Calculations on subsurface interstitial P under the Al-terminated γ-TiAl(110) surface (indices of the four-atom cell, 1.5 P atoms/nm², most stable site up to 2.15 Å deep) with rev-vdW-DF2 yield a height h of P above the top atoms of the bare surface of -2.34 angstrom, a distance from the phosphorus atom to its nearest titanium neighbor of 2.30 angstrom, a distance from the phosphorus atom to its nearest aluminum neighbor of 2.30 angstrom and a Bader net atomic charge Q(P) of -2.19 e.

Calculations on Cu(110) with one Cu atom 3.7 Å below the surface replaced by P with rev-vdW-DF2 yield a height h of P above the top atoms of the bare surface of -3.74 angstrom, a distance of P from the ideal lattice position of 0.00 angstrom, a distance from the phosphorus atom to its nearest copper neighbor of 2.52 angstrom, a Bader net atomic charge Q(P) of -0.43 e and a maximum host-atom displacement Δr$_{max}$ of 0.07 angstrom.

Calculations on the P_Mo defect 5.0 Å beneath the Si-terminated surface of tetragonal MoSi$_{2}$(112) with rev-vdW-DF2 yield a height h of P above the top atoms of the bare surface of -4.85 angstrom, a distance of P from the ideal lattice position of 0.71 angstrom, a distance from the phosphorus atom to its nearest silicon neighbor of 2.26 angstrom, a distance from the phosphorus atom to its nearest molybdenum neighbor of 2.74 angstrom, a Bader net atomic charge Q(P) of -0.90 e and a maximum host-atom displacement Δr$_{max}$ of 0.34 angstrom.

Calculations on subsurface interstitial P under the Si-terminated MnP-type RhSi(011) surface (axes b < a < c, 1.3 P atoms/nm², most stable site 2.15 to 4.3 Å deep) with rev-vdW-DF2 (remark: a whole plane shifted sideways, so it may depend on the slab's size; metastable, as a structure with a displaced host atom lies lower) yield a height h of P above the top atoms of the bare surface of -4.29 angstrom, a distance from the phosphorus atom to its nearest rhodium neighbor of 2.18 angstrom, a distance from the phosphorus atom to its nearest silicon neighbor of 2.35 angstrom and a Bader net atomic charge Q(P) of -0.41 e.

With rev-vdW-DF2, we obtain for P adsorbed on Si-terminated CoSi$_{2}$(111) (phosphorus coverage of 2.0 nm⁻², most stable position) a height h of P above the top atoms of the bare surface of 1.36 angstrom, a distance from the phosphorus atom to its nearest cobalt neighbor of 2.30 angstrom, a distance from the phosphorus atom to its nearest silicon neighbor of 2.43 angstrom and a Bader net atomic charge Q(P) of -0.65 e.

Calculations on P in place of one Si atom 1.6 Å below the Ni/Si-terminated NiSi(010) surface (axes b < a < c) with rev-vdW-DF2 yield a height h of P above the top atoms of the bare surface of -1.63 angstrom, a distance of P from the ideal lattice position of 0.04 angstrom, a distance from the phosphorus atom to its nearest nickel neighbor of 2.18 angstrom, a distance from the phosphorus atom to its nearest silicon neighbor of 2.63 angstrom, a Bader net atomic charge Q(P) of -0.20 e and a maximum host-atom displacement Δr$_{max}$ of 0.09 angstrom.